Computed values

| formula | symmetry | method | result | expt. |
|---|---|---|---|---|
| rhombohedral BaRhIrZn | R3m, #160 | DFT (r2SCAN) | resistivity × MFP, worst axis 93.6 ×10⁻¹⁶ Ω m²; current spin polarisation P 21 % | - |
| monoclinic Li3Mg2TaO6 | C2/m, #12 | DFT (r2SCAN) | EFG Vzz (Mg) 0.36 ×10²¹ V/m²; EFG asymmetry (Mg) 0.32; modulus of the magnesium nuclear quadrupole coupling e²Qq/h 1.73 MHz; max. NQR freq. (Mg) 0.508 MHz; EFG Vzz (Ta) 9.45 ×10²¹ V/m²; EFG asymmetry (Ta) 0.43 | - |
| tetragonal Mg4IrZn | I4/mcm, #140 | DFT (r2SCAN) | imaginary part of the interband dielectric function at 3 eV 10; imaginary part of the interband dielectric function at 5 eV 3.5 | - |
| trigonal PtAgSn2 | P-3m1, #164 | DFT (r2SCAN) | free-carrier plasma frequency 6.30 eV; Fermi velocity vF (rms) 9.54 ×10⁵ m/s; ρ0 × λ 12.1 ×10⁻¹⁶ Ω m²; ħω_p,min 5.00 eV; largest principal plasma frequency 6.86 eV; ρ0λ along the best axis 10.6 ×10⁻¹⁶ Ω m² | - |
| monoclinic Na2BiScS4 | P2/m, #10 | r2SCAN shifted to the HSE06 gap | n(0) 2.56; high-frequency dielectric constant 6.53; RI at 589 nm 2.75; zero-frequency electronic birefringence Δn(0) 0.278; Δn at 589 nm 0.382; Abbe value 9.9 | - |
| Ba4Nb3VO12 | Im-3m | r2SCAN+U | imaginary part of the interband dielectric function at 3 eV 0.14; imaginary part of the interband dielectric function at 5 eV 4.5 | - |
| tetragonal Sr3BiTe4 | I4/mmm, #139 | r2SCAN+rVV10 | occupied Te 5p band center relative to the Fermi level -3.18 eV | - |
| Hf2TiN | Immm | DFT (r2SCAN) | Hf 5d projected DOS at the Fermi level (states/eV per Hf atom) 0.46; Ti 3d projected DOS at the Fermi level (states/eV per Ti atom) 0.75; N 2p projected DOS at the Fermi level (states/eV per N atom) 0.038 | - |
| monoclinic Sr2AlGeP | P21/m, #11 | r2SCAN+rVV10 | 46 component of the elastic stiffness tensor in Voigt notation -0.9 GPa | - |
| monoclinic LaMg3Ni | P21/m, #11 | DFT (r2SCAN) | imaginary part of the interband dielectric function at 0.5 eV 83; imaginary part of the interband dielectric function at 0.75 eV 64; imaginary part of the interband dielectric function at 1 eV 53; imaginary part of the interband dielectric function at 1.25 eV 37; imaginary part of the interband dielectric function at 1.5 eV 29; imaginary part of the interband dielectric function at 2 eV 19 | - |
| monoclinic C7H7NO2 | P21, #4 | r2SCAN+rVV10 | mean atoms-in-molecules (AIM) basin volume for C 8.8 Å³; mean atoms-in-molecules (AIM) basin volume for H 5.4 Å³; mean atoms-in-molecules (AIM) basin volume for O 17.2 Å³; mean atoms-in-molecules (AIM) basin volume for N 14.3 Å³ | - |
| CuAg2Au | P4mm | DFT (r2SCAN) | DOS at the Fermi level 0.27 per eV per atom | - |
| orthorhombic SrCuAs2 | Cmcm, #63 | DFT (r2SCAN) | resistivity × MFP, worst axis 162 ×10⁻¹⁶ Ω m² | - |
| C13H12O4 | P21 | r2SCAN+rVV10 | bulk modulus K 13 GPa | - |
| CuIn3Se5 | P1 | r2SCAN+rVV10 | 11 component of the elastic stiffness tensor in Voigt notation 50.3 GPa; 12 component of the elastic stiffness tensor in Voigt notation 32.7 GPa; 13 component of the elastic stiffness tensor in Voigt notation 29.5 GPa; 22 component of the elastic stiffness tensor in Voigt notation 64.9 GPa; 23 component of the elastic stiffness tensor in Voigt notation 20.6 GPa; 33 component of the elastic stiffness tensor in Voigt notation 62.0 GPa | - |
| Ta2W | P-3m1 | DFT (r2SCAN) | EFG Vzz (Ta) 0.58 ×10²¹ V/m²; EFG asymmetry (Ta) 0.00; modulus of the tantalum nuclear quadrupole coupling e²Qq/h 44.7 MHz; max. NQR freq. (Ta) 9.57 MHz; EFG Vzz (W) 0.86 ×10²¹ V/m²; EFG asymmetry (W) 0.00 | - |
| orthorhombic BaIrZn3 | Imma, #74 | DFT (r2SCAN) | real permittivity ε′ at 633 nm 5.4; ε″(633 nm) 9.8 | - |
| rhombohedral Mg3IrZn8 | R3m, #160 | DFT (r2SCAN) | DOS at the Fermi level (SOC included) 0.23 per eV per atom; cohesive energy per atom with spin-orbit coupling (SOC) 2.12 eV/atom | - |
| orthorhombic ScOF | Pbca, #61 | r2SCAN shifted to the HSE06 gap | n(0) 1.83; high-frequency dielectric constant 3.35; RI at 589 nm 1.85; zero-frequency electronic birefringence Δn(0) 0.038; Δn at 589 nm 0.041; Abbe value 48 | - |
| monoclinic Ga2SnI8 | C2/m, #12 | r2SCAN+rVV10 | average volume per atom 43.5 Å3/atom | - |
| monoclinic YCuGe2 | P21/m, #11 | DFT (r2SCAN) | mean atoms-in-molecules (AIM) basin volume for Y 16.0 Å³; mean atoms-in-molecules (AIM) basin volume for Cu 14.3 Å³; mean atoms-in-molecules (AIM) basin volume for Ge 21.8 Å³ | - |
| hexagonal Y3IrGa3Si2 | P-62m, #189 | DFT (r2SCAN) | mean atoms-in-molecules (AIM) basin volume for Y 15.3 Å³; mean atoms-in-molecules (AIM) basin volume for Ir 24.9 Å³; mean atoms-in-molecules (AIM) basin volume for Ga 16.9 Å³; mean atoms-in-molecules (AIM) basin volume for Si 25.4 Å³ | - |
| tetragonal Sc3Pd12Zn | P4/mmm, #123 | DFT (r2SCAN) | Sc 3d projected DOS at the Fermi level (states/eV per Sc atom) 0.40; Pd 4d projected DOS at the Fermi level (states/eV per Pd atom) 0.66; Zn 3d projected DOS at the Fermi level (states/eV per Zn atom) 0.014 | - |
| orthorhombic HfRu4Al3 | Pmmm, #47 | DFT (r2SCAN) | mean atoms-in-molecules (AIM) basin volume for Hf 11.6 Å³; mean atoms-in-molecules (AIM) basin volume for Ru 21.2 Å³; mean atoms-in-molecules (AIM) basin volume for Al 5.7 Å³ | - |
| monoclinic C14H8N2O2 | P21/c, #14 | DFT (r2SCAN) | r2SCAN Eg w/o SOC 2.65 eV | - |
| monoclinic Ca3Al2N4 | C2/m, #12 | DFT (r2SCAN) | E above hull 32 meV atom⁻¹; atomisation energy per atom 4.93 eV/atom; D_calc 3.03 g/cm^3 | Ca3Al2N4 (monoclinic, first polymorph): density = 3.097 g/cm³ (single crystal, calculated from X-ray cell) |
| orthorhombic CaPt5Ga2 | Immm, #71 | DFT (r2SCAN) | resistivity × MFP, worst axis 26.2 ×10⁻¹⁶ Ω m² | - |
| hexagonal Ca3(BO3)P | P63/mmc, #194 | DFT (r2SCAN) | EFG Vzz (B) 2.86 ×10²¹ V/m²; EFG asymmetry (B) 0.00; modulus of the boron nuclear quadrupole coupling e²Qq/h 2.80 MHz; max. NQR freq. (B) 1.40 MHz; EFG Vzz (P) -3.00 ×10²¹ V/m²; EFG asymmetry (P) 0.00 | - |
| triclinic C7H15NO10Zn | P-1, #2 | r2SCAN+rVV10 | average volume per atom 8.3 Å3/atom | - |
| C14H13ClO4 | P-1 | r2SCAN+rVV10 | NN C–H separation 1.08 Å; NN C–O separation 1.21 Å; distance between nearest carbon atoms 1.36 Å; NN C–Cl separation 1.74 Å | - |
| tetragonal Cs2SrPa2O7 | I4/mmm, #139 | r2SCAN+SOC | r²SCAN bandgap including SOC 3.04 eV | - |
| monoclinic C6H6NO6P | P21, #4 | r2SCAN+rVV10 | 44 component of the elastic stiffness tensor in Voigt notation 10.6 GPa; 55 component of the elastic stiffness tensor in Voigt notation 9.9 GPa; 66 component of the elastic stiffness tensor in Voigt notation 5.8 GPa; 15 component of the elastic stiffness tensor in Voigt notation -4.3 GPa; 25 component of the elastic stiffness tensor in Voigt notation 0.7 GPa; 35 component of the elastic stiffness tensor in Voigt notation 0.0 GPa | - |